Simulation summary

Calculations on a Si atom (in a molecule with no bond to the surface; bonded to 3 H and N) of intact adsorbed SiH3(NiPr2) on amorphous SiO2 with 4.1 OH per nm² (coverage 0.69 per nm²) with PBEsol ΔSCF on r2SCAN+rVV10 geometries (remark: its lab check passed, but had no case like this; one small patch, and a learned potential made the glass; the surface is metastable, as it has a lower form; at best metastable, as a reacted form is lower) yield a core-level Si 2p3/2 binding energy (from the vacuum level of the adsorbate-free surface, calibrated to one measured line) of 106.74 eV and a core-level Si 2p3/2 binding-energy shift (relative to the substrate's own line) of -1.84 eV.
Calculations on a surface Si atom (bonded to 3 Co and 3 Si, and to O of the adsorbate; 0.1 Å below the adsorbate-free surface's top heavy atom) beside intact adsorbed SiMe3(OH) on clean CoSi2(111) with the surface stacking sequence Si/Co/Si (surface coverage 0.91 nm⁻²) with RPBE ΔSCF on r2SCAN+rVV10 geometries (remark: its lab check passed, but had no case like this) yield a core-level Si 2p3/2 binding energy (from the Fermi level, calibrated to one measured line) of 99.76 eV and a core-level Si 2p3/2 binding-energy shift (relative to the substrate's own line) of 0.27 eV.
Calculations on a Si atom (in ClH2Si; bonded to 2 H and Cl, and to O of the surface) of reacted SiH2Cl2 (split into ClH2Si (on O) and Cl (on Ga)) on amorphous InGaZnO4 with 6.9 OH groups/nm² (surface coverage 0.86 nm⁻²) with HSE06 ΔSCF on r2SCAN+rVV10 geometries (remark: its lab check passed, but had no case like this; one small patch, and a learned potential made the glass; the surface is metastable, as it has a lower form; other products may be lower) yield a core-level Si 2p3/2 binding energy (from the vacuum level of the adsorbate-free surface, calibrated to one measured line) of 106.86 eV.
With r2SCAN ΔSCF on r2SCAN+rVV10 geometries, we obtain for a surface Si atom (bonded to 4 Ni and Si, and to Si of the adsorbate; 0.1 Å above the adsorbate-free surface's top heavy atom) beside reacted SiCl4 (split into Cl3Si (on Ni and Si) and Cl (on Si)) on pristine (010) facet of Pnma NiSi (smallest lattice constant b) (surface coverage 0.89 nm⁻²) (remark: its lab check passed, but had no case like this; the thin slab distorts; the surface is metastable, as it has a lower form; other products may be lower) a core-level Si 2p3/2 binding energy (from the Fermi level, calibrated to one measured line) of 99.17 eV, a core-level Si 2p3/2 binding-energy shift (relative to the substrate's own line) of -0.40 eV, an initial-state part of the Si 2p3/2 shift (relative to the substrate's own line) of -0.44 eV and a final-state (screening) part of the Si 2p3/2 shift (relative to the substrate's own line) of 0.04 eV.
With HSE06 ΔSCF on r2SCAN+rVV10 geometries, we obtain for a surface Si atom (bonded to 3 Si, and to Si of the adsorbate; 0.3 Å below the adsorbate-free surface's top heavy atom) beside reacted SiH4 (split into SiH3 (on Si) and H (on Si)) on Si(100)-p(2×2) (clean, buckled dimers) (surface coverage 0.85 nm⁻²) (remark: its lab check passed, but had no case like this; other products may be lower) a core-level Si 2p3/2 binding energy (from the vacuum level of the adsorbate-free surface, calibrated to one measured line) of 104.53 eV and a core-level Si 2p3/2 binding-energy shift (relative to the substrate's own line) of 0.23 eV.
With PBEsol ΔSCF on r2SCAN+rVV10 geometries, we obtain for a Si atom (bonded to 4 O, and to O of the surface) of intact adsorbed Si(OEt)4 on amorphous HfO2 with 6.7 OH per nm² (coverage 0.84 per nm²) (remark: its lab check passed, but had no case like this; one small patch, and a learned potential made the glass; a bond of the surface opens) a core-level Si 2p3/2 binding energy (from the vacuum level of the adsorbate-free surface, calibrated to one measured line) of 107.31 eV.
With HSE06 ΔSCF on r2SCAN+rVV10 geometries, we obtain for a surface Si atom (bonded to 3 N, and to Cl of the adsorbate; 0.3 Å below the adsorbate-free surface's top heavy atom; one of 3 alike) beside intact adsorbed HfCl4 on pristine (0001) facet of β-phase Si3N4 (surface coverage 0.67 nm⁻²) (remark: its lab check passed, but had no case like this; the surface is metastable, as it has a lower form; partly dissociated, with a bond stretched by over 18%) a core-level Si 2p3/2 binding energy (from the vacuum level of the adsorbate-free surface, calibrated to one measured line) of 107.63 eV and a core-level Si 2p3/2 binding-energy shift (relative to the substrate's own line) of 0.82 eV.
With PBEsol ΔSCF on r2SCAN+rVV10 geometries, we obtain for a surface Si atom (bonded to Si and 4 Ti, and to C of the adsorbate; level with the adsorbate-free surface's top heavy atom) beside reacted hexafluorobutadiene (split into C4F3 (on Si and Ti) and 3 × F (on Ti)) on clean (001) face of TiSi2 in the C54 structure (surface coverage 0.64 nm⁻²) (remark: its lab check passed, but had no case like this; the thin slab distorts; the surface is metastable, as it has a lower form; other products may be lower) a core-level Si 2p3/2 binding energy (from the Fermi level, calibrated to one measured line) of 99.55 eV and a core-level Si 2p3/2 binding-energy shift (relative to the substrate's own line) of 0.39 eV.
With PBEsol ΔSCF on r2SCAN+rVV10 geometries, we obtain for a Si atom (bonded to 4 F, and to N of the surface) of intact adsorbed SiF4 on clean TiN(100) (surface coverage 0.86 nm⁻²) (remark: its lab check passed, but had no case like this) a core-level Si 2p3/2 binding energy (from the Fermi level, calibrated to one measured line) of 103.74 eV.
Calculations on a Si atom (in C3H9Si; bonded to 3 C, and to N of the surface) of reacted SiMe3Cl (split into C3H9Si (on Al and N) and Cl (on Al)) on clean AlN(10-10) (surface coverage 1.08 nm⁻²) with HSE06 ΔSCF on r2SCAN+rVV10 geometries (remark: its lab check passed, but had no case like this; other products may be lower) yield a core-level Si 2p3/2 binding energy (from the vacuum level of the adsorbate-free surface, calibrated to one measured line) of 105.83 eV.
Calculations on a Si atom (bonded to 3 N and C) of gaseous tris(dimethylamino)(methyl)silane (SiMe(NMe2)3) (single molecule in vacuum) with RPBE ΔSCF on r2SCAN+rVV10 geometries yield a core-level Si 2p3/2 binding energy (from the vacuum level, calibrated to one measured line) of 105.95 eV and a core-level Si 2p3/2 binding-energy shift (relative to Si bonded to 4 H in gaseous SiH4) of -1.15 eV.
With HSE06 ΔSCF on r2SCAN+rVV10 geometries, we obtain for a Si atom (bonded to H and 3 N) of intact adsorbed SiH(NMe2)3 on a-Al2O3 (7.2 F/nm²) (surface coverage 0.90 nm⁻²) (remark: its lab check passed, but had no case like this; one small patch, and a learned potential made the glass; the surface is metastable, as it has a lower form) a core-level Si 2p3/2 binding energy (from the vacuum level of the adsorbate-free surface, calibrated to one measured line) of 107.75 eV.